- AgAuInGaO₄ in P2/c: the study of doping limits (r²SCAN, against HSE06's band edges) n-type doping limit below the conduction-band bottom -0.08 eV, p-type doping limit above the valence-band top -0.91 eV
- yttrium hafnium nitride Y₄HfN₅ in R3̄m: r2SCAN meta-GGA volume 14 Å³ per atom
- cobalt rhodium germanide CoRhGe₂ in Pmc2₁: r2SCAN meta-GGA bulk modulus 160 GPa
- intermetallic NbFeBeAl(110) surface in F4̄3m, NM calculation: r2SCAN meta-GGA work function 4.5 eV
- wolframite-type MnMoO4 in P2/c, element: Mn: PBEsol+U+V (U and V by linear response) largest moment of an atom by PBEsol+U+V 4.17 μB
- CaTe₂O₇ in P2₁2₁2₁: r2SCAN meta-GGA density 4.82 g/cm³, energy above competing phases 75 meV/atom, cohesive energy 4.13 eV/atom
- Sc3Ga4TiO12 in P-1: r2SCAN meta-GGA largest atomic moment 0.67 μB, magnetisation 0.00 T, lead of parallel spins over the best other order -5 meV per magnetic atom
- lithium magnesium gallium phosphide LiMgGaP₂ in Fdd2, (100) surface: r2SCAN meta-GGA surface energy 0.7 J/m²
- AlSiNTe₂ in P3m1: HSE06 hybrid DFT calculated least direct gap 1.29 eV, calculated band gap with spin-orbit coupling 0.79 eV
- calcium beryllium iodide CaBeI₄ in P2₁/c, (011) surface: r²SCAN+rVV10 surface energy 0.2 J/m²
- aluminum fluoride in P1̄: r2SCAN meta-GGA energy of formation -3.8 eV per atom [measured: AlF3 (R-3c): formation enthalpy -1504 kJ/mol (298 K)]
- iron nickel silicide FeNi₃Si₈ in Pm3̄m: r2SCAN meta-GGA net moment 0.0 μB per atom
- ScTc4Ge2 in P42/mnm, interstitial He: DFT (PBEsol) binding energy of one added He atom -2.18 eV, volume that one added He atom takes up 4.7 Å³, change of the cell's net moment with one He atom added 0.00 μB
- half-Heusler LiBeN: TASK calculated excess of the least direct gap over the band gap in TASK 2.62 eV
- BaSrTeS(112̄0) surface in R3m: r2SCAN meta-GGA adsorption energy of whole H2 in r2SCAN -0.14 eV
- ScCoSi in P-62m: r2SCAN meta-GGA (remark: the magnetic order is undecided) net moment 0.0 μB per atom